Relaxed structures from a DFT study of the reaction Cl* + H* → HCl(g) (recombinative desorption) at two bonded surface atoms (Al-Cl and N-H) on otherwise clean AlN(11-20)

They can include metastable forms, forms that only their symmetry keeps from distorting, and reference structures, such as a clean host or a free molecule. Many lattices were held, and may come from another functional. Learned potentials proposed many of the starting structures, and made any amorphous part.

A slab (40 Al, 1 Cl, 17 H and 40 N atoms), relaxed in r2SCAN+rVV10 with the first 32 atoms held:
98
Lattice="10.7519 0 0 0 9.9456 0 0 0 22.5" pbc="T T F"
H 3.729 1.994 6
H 9.105 1.994 6
H 1.647 4.48 6
H 7.022 4.48 6
H 3.729 6.966 6
H 9.105 6.966 6
H 1.647 9.453 6
H 7.022 9.453 6
H 1.376 2.213 6.469
H 6.752 2.213 6.469
H 4 4.699 6.469
H 9.376 4.699 6.469
H 1.376 7.186 6.469
H 6.752 7.186 6.469
H 4 9.672 6.469
H 9.376 9.672 6.469
Al 0.896 0 7.3
Al 6.272 0 7.3
N 0.896 1.898 7.3
N 6.272 1.898 7.3
Al 4.48 2.486 7.3
Al 9.856 2.486 7.3
N 4.48 4.385 7.3
N 9.856 4.385 7.3
Al 0.896 4.973 7.3
Al 6.272 4.973 7.3
N 0.896 6.871 7.3
N 6.272 6.871 7.3
Al 4.48 7.459 7.3
Al 9.856 7.459 7.3
N 4.48 9.357 7.3
N 9.856 9.357 7.3
Al 3.559 0.025 8.841
Al 8.934 0.023 8.844
Al 1.814 2.512 8.844
Al 7.193 2.515 8.845
Al 3.565 4.996 8.848
Al 8.93 4.997 8.844
Al 1.814 7.483 8.845
Al 7.192 7.481 8.843
N 3.596 1.914 8.861
N 8.974 1.911 8.862
N 1.781 4.4 8.865
N 7.146 4.401 8.875
N 3.597 6.883 8.864
N 8.973 6.884 8.861
N 1.778 9.372 8.862
N 7.153 9.37 8.859
Al 0.879 0.021 10.389
Al 6.266 0.019 10.391
N 0.909 1.922 10.391
N 6.29 1.919 10.389
Al 4.5 2.5 10.382
Al 9.863 2.504 10.396
N 4.474 4.399 10.411
N 9.836 4.402 10.389
Al 0.877 4.993 10.391
Al 6.272 4.993 10.437
N 0.905 6.891 10.391
N 6.282 6.888 10.38
Al 4.496 7.482 10.387
Al 9.859 7.476 10.396
N 4.465 9.381 10.388
N 9.841 9.375 10.389
N 3.58 1.918 11.946
Al 3.57 5.007 11.948
N 7.17 9.345 11.942
Al 3.563 0.015 11.979
N 8.967 1.895 11.961
Al 1.795 2.499 11.99
Al 7.192 2.498 11.995
N 1.805 4.398 11.96
N 7.139 4.389 12.01
Al 8.93 4.967 11.994
N 3.574 6.882 11.954
N 8.956 6.866 11.959
Al 7.166 7.446 11.988
Al 1.794 7.478 11.989
N 1.787 9.371 11.951
Al 8.944 9.945 11.991
Al 0.733 0.108 13.315
Al 6.124 0.072 13.307
Al 4.655 2.513 13.301
Al 10.01 2.591 13.331
Al 0.723 5.095 13.293
Al 4.64 7.601 13.286
Al 10 7.56 13.327
N 6.276 1.835 13.447
N 6.233 6.859 13.448
N 0.903 1.877 13.485
N 4.486 4.345 13.498
N 9.87 4.357 13.452
N 0.898 6.857 13.481
N 9.854 9.331 13.478
N 4.46 9.363 13.473
Al 6.319 5.055 13.606
H 4.042 4.625 14.375
Cl 7.026 4.427 15.528
